| Formula | System | Theory | Remark | Result |
|---|---|---|---|---|
| the reaction Co(tmeda)Cl2* → Co(tmeda)Cl* + Cl* on Si-terminated CoSi2(111) precovered with 8.1 Cl per nm² | 1.49 nm² cell, tmeda: tetramethylethylenediamine | harmonic transition-state theory on rev-vdW-DF2 | this method missed its lab check on clean surfaces' barriers; the barrier may be far too high, as the path may not begin at the reactant's lowest pose; the surface itself rearranges; only an estimate, as no saddle converged; may be too fast, as any rise to the separated fragments isn't counted | log10 of the reaction probability per collision from the gas (300 °C, if the layer doesn't block it) -15.1 |
| reaction AlH(CH3)2* → Al(CH3)2* + H* on Al-terminated θ-CuAl2(001) precovered with 2.2 dmap per nm² | 1.83 nm² cell, dmap: 1-dimethylamino-2-propoxide | optB88-vdW//rev-vdW-DF2 | the same calculation in rev-vdW-DF2 missed its lab check on clean surfaces' barriers; the surface itself rearranges; it binds differently on the clean surface; the clean surface's cell may differ in width | energy of the transition state less that on the clean surface, both relative to the gas 0.19 eV |